Within BLYP, a (100)-oriented TaIr5 surface [Cmmm, #65] (7.7 Å thick layer) is found to have an electronic density of states near the Fermi level (within about 0.2 eV) of 1.103 states/eV per atom. Within PBEsol, the (11-20) surface of CoAl [P3m1] (5.3 Å film) is found to have a net spin moment of 0.58 μ_B/atom. SnCd2HgS4 [I-4, #82] was studied in HSE06, where its E_form equals -0.42 eV per atom. Ag at the Pd position in HfPd [Cmcm, #63] (1 out of 12) was studied in r2SCAN, where its lattice parameter a equals 3.297 Å, its b lattice parameter equals 10.34 Å, its lattice constant c equals 4.364 Å, its average distance from the dopant site to its 9 nearest neighbors equals 2.868 Å and its relative change in volume per atom equals 0.560 %.